With SCAN, we obtain for the hafnium tungsten boride HfWB2 in Amm2, no. 38 (remark: doubtful) a ⟨vF⟩ of 4.978 10⁵ m/s.
Calculations on Hf2FeIn in P4/mmm with HSE12 (remark: doubtful) yield a ⟨vF⟩ of 4.221 10⁵ m/s.
With sX-LDA, we obtain for the calcium indium antimonide CaIn2Sb in P4/mmm, no. 123 (on the lattice of CaIn2Bi) (remark: doubtful) a ⟨vF⟩ of 7.282 10⁵ m/s.
Calculations on the Hf-Re-Rh compound Hf2ReRh in P4/mmm, no. 123 with LDA (remark: doubtful) yield a ⟨vF⟩ of 4.742 10⁵ m/s.